Simulation summary

the reaction Al(C2H5)3(g) + 1/4 [CuCl]4(g) → Cu(s) + Al(C2H5)2Cl(g) + 1/2 C2H4(g) + 1/2 C2H6(g); ωB97M-V with measured sublimation enthalpies (remark: this method missed its lab check); ΔH_rxn(298 K): -1.12 eV
bare TiN(100), reaction SiMe3(NMe2) → C5H14NSi* + H* (by C-H scission, with the H going to the surface's N; SiMe3(NMe2) = (dimethylamino)trimethylsilane), 1.16 nm² cell; rev-vdW-DF2//r2SCAN+rVV10 (remark: not checked against measurements); reaction energy to the adsorbed products, relative to the separated reactants: 0.04 eV
gas-phase DEA reaction MoSCl4 + e⁻ → MoSCl3⁻ + Cl; ωB97M-V//ωB97X-D3(BJ) (remark: not checked against measurements; unsure, as CCSD(T) disagrees); 0 K thermochemical threshold energy: -1.29 eV
sapphire (alumina), vacancy–vacancy complex (Vac(Al)–Vac(O)), charge -1, atom: Al with 5 O at 1.74 to 2.04 Å, 2.1 Å from the defect; HSE06 ΔSCF on r2SCAN geometries (remark: such values missed their lab check, which had only other elements); change in aluminum 2p binding energy from its perfect-crystal value: -0.14 eV
Mo (110), bare, Mo(CO)6 adsorbed on a full inhibitor layer of ethanethiol (bound by EtSH → C2H5S* + ½ H2; 5.9 per nm²), less one molecule per cell,, A = 1.54 nm² per cell; optB88-vdW//r2SCAN+rVV10 (remark: not checked against measurements); adsorption energy for molecular (undissociated) adsorption, negative if favourable: -0.27 eV
bare Ir(111), surface Ir atom (bonded to 9 Ir, and to Hf of the adsorbate; level with the adsorbate-free surface's top heavy atom) beside intact adsorbed HfCl4, coverage 0.98 per nm²; r2SCAN on r2SCAN+rVV10 geometries; initial-state Bader charge of Ir (no core hole): -0.44 e; Ir Bader charge (core-hole state, incl. hole charge): -0.56 e
a-InGaZnO4 cooled at a rate of 270 × 10¹² K/s, O atom (bonded to 2 In and 1 Ga; 3.77 Å from the defect) at an O vacancy (charge 0; the missing O was bonded to 1 In and 2 Zn; nearest metals Zn at 1.7 Å, Zn at 1.7 Å, In at 2.5 Å, Ga at 3.6 Å and Zn at 3.6 Å); LAK on r2SCAN geometries (remark: such values missed their lab check; a learned potential made the glass); oxygen-17 quadrupolar coupling C_Q: 4.01 MHz
gaseous Ir(CH3)(CO)3; ωB97X-D3(BJ); dipole moment μ: 0.14 D
ZrN (zirconium nitride) (Fm-3m), suspended (110)-oriented film, 0.65 nm in thickness,, 4 monolayers; r2SCAN meta-GGA (remark: magnetic here, unlike the bulk, perhaps spuriously; functionals differ widely on its moments); electronic density of states at the Fermi energy, N(EF): 0.438 states/(eV atom)
unsupported 5-cation-layer (111) slab cleaved from ferroelectric o-HfO2 (Pca21), polarized along c, with NH2⁻ and H⁺ bound to the positive and negative surfaces respectively, each at a coverage of 1 per 45 Å²; r2SCAN+rVV10 (remark: not checked against measurements); eff. coordination no., cation layer 1 from the positive-polarization side: 6.0; eff. coordination no., cation layer 2 from the positive-polarization side: 6.7; eff. coordination no., cation layer 3 from the positive-polarization side: 6.8; eff. coordination no., cation layer 4 from the positive-polarization side: 6.8; eff. coordination no., cation layer 5 from the positive-polarization side: 5.9
decomposition of surface-bound SiH2Cl to surface-bound SiHCl and hydrogen adatom on Rh(211); harmonic transition-state theory on optB88-vdW//rev-vdW-DF2 (remark: the same calculation in rev-vdW-DF2 missed its lab check on barriers; a bond is so stretched that an adsorbate may be little more than its pieces); base-10 logarithm of the forward reaction rate constant in s⁻¹ at 200 °C: 13.0; base-10 logarithm of the forward reaction rate constant in s⁻¹ at 300 °C: 13.0; base-10 logarithm of the forward reaction rate constant in s⁻¹ at 400 °C: 13.0
the gas-phase ligand exchange TiF4 + AlH3 → TiHF3 + AlH2F; r2SCAN-D4//ωB97X-D3(BJ) (remark: not checked against measurements); ΔH of reaction at 298 K: 20.7 kJ mol⁻¹
Ga–Sb pair (neutral atoms, isolated), unrestricted formalism, lowest electronic state obtained; scalar-relativistic r2SCAN; number of spin-up minus spin-down electrons with the atoms 0.3 Å apart: 0.00; number of spin-up minus spin-down electrons with the atoms 0.35 Å apart: 2; number of spin-up minus spin-down electrons with the atoms 0.45 Å apart: 2; number of spin-up minus spin-down electrons with the atoms 0.5 Å apart: 2; number of spin-up minus spin-down electrons with the atoms 0.6 Å apart: 0.00; number of spin-up minus spin-down electrons with the atoms 0.7 Å apart: 2
amorphous indium gallium zinc oxide with an atomic ratio of In:Ga:Zn = 4:1:1, In atom (bonded to 5 O; 3.55 Å from the defect) at an O vacancy holding two H (charge +2; as one H on metal and a hydroxyl; the missing O was bonded to 2 In, 1 Ga and 1 Zn; nearest metals In at 1.6 Å, Ga at 2.4 Å, In at 2.5 Å, Zn at 2.8 Å and In at 3.7 Å); HSE06 on r2SCAN geometries (remark: such values missed their lab check, which had only other elements; a learned potential made the glass); C_Q(¹¹⁵In): 154 MHz
H out-diffusion at the Ni/Si-terminated NiSi(111) surface, axes b < a < c, 1.3 H atoms/nm², from its most stable site 2.15 to 4.3 Å deep to that up to 2.15 Å deep, no tunneling; r2SCAN+rVV10 + harmonic transition-state theory on rescaled rev-vdW-DF2 geometries and vibrations (remark: not checked against measurements); rate constant at 200 °C expressed as log₁₀(k/s⁻¹): 10.6; rate constant at 300 °C expressed as log₁₀(k/s⁻¹): 11.0; rate constant at 400 °C expressed as log₁₀(k/s⁻¹): 11.3
Ir(111)–Al(111) junction of two fcc metals, layers bottom-up, max. strain 1.9%, close-packed directions parallel; PBEsol + spin-orbit coupling + Landauer transport (remark: the same calculation in r2SCAN missed its lab check; an idealized interface); area-specific resistance: 0.842 fΩ m²; mean electron reflection probability for incidence from the lower Ir: 61.0 %; average electron reflection coefficient, incident from the top Al: 54.7 %; Landauer conductance per unit area: 0.6873 ×10¹⁵ S/m²